RhBe₃ (space group P6₃/mmc, #194) / DFT-r2SCAN / density ρ: 5.78 g/cc / E_compound − E_competing phases: 31 meV atom⁻¹ / cohesive energy per atom: 4.67 eV per atom / electronic DOS g(EF): 0.27 per eV per atom
Sc₂Pt₃Si₂ (space group Pbam, #55) / DFT-PBEsol / density ρ: 11.01 g/cc / electronic DOS g(EF): 0.17 per eV per atom
scheelite-type CaMoO₄ (space group I4₁/a, #88) / DFT-r2SCAN / density ρ: 4.27 g/cc / E_compound − E_competing phases: -186 meV atom⁻¹ / cohesive energy per atom: 5.93 eV per atom [experimental value: density 4.35 g/cm³]
Tl2CdGeTe4 (space group I-42m) / r2SCAN+rVV10 / density ρ: 7.24 g/cc / E_compound − E_competing phases: -14 meV atom⁻¹ / cohesive energy per atom: 2.84 eV per atom